{"formula": "GeH4 adsorbed at the fluorinated (-111) face of monoclinic HfO2, 18.3 F per square nanometre", "case": "undissociated, 0.76 molecules/nm²", "xc": "HSE06-D3//r2SCAN+rVV10", "remark": "not checked against measurements; the surface is metastable, as it has a lower form", "adsorbate binding energy Eb (more negative = stronger binding) [eV]": -0.38}
{"formula": "Hf(OiPr)4 adsorbed on dried amorphous SiO2, with strained, exposed Si and 1.4 free OH per nm²", "case": "coverage 0.34 per nm², intact", "xc": "RPBE-D3//r2SCAN+rVV10", "remark": "the same calculation in r2SCAN+rVV10 missed its lab check; one small patch, and a learned potential made the glass; counts from the monomer, though the vapour can be largely dimers; the surface is metastable, as it has a lower form; at best metastable, as a reacted form is lower in r2SCAN+rVV10", "adsorbate binding energy Eb (more negative = stronger binding) [eV]": -2.83}
{"formula": "BF3 on Si(100)-(2×1) with each dimer atom capped by a single F", "case": "undissociated, 0.85 molecules/nm²", "xc": "ωB97M-V//r2SCAN+rVV10", "remark": "not checked against measurements", "adsorbate binding energy Eb (more negative = stronger binding) [eV]": -0.43}
{"formula": "NO adsorbed on Ru(0001)", "xc": "optB88-vdW//rev-vdW-DF2", "remark": "the same calculation in rev-vdW-DF2 missed its lab check", "adsorption energy ΔE_ads (exothermic negative) [eV]": -2.79, "ΔEf (vs. NH3(g), H2O(g), H2(g)) [eV]": 1.30}
{"formula": "hexafluorobutadiene adsorbed on bare α-Al2O3(0001)", "case": "undissociated, 0.73 molecules/nm²", "xc": "ωB97M-V//r2SCAN+rVV10", "remark": "not checked against measurements", "adsorbate binding energy Eb (more negative = stronger binding) [eV]": -1.47}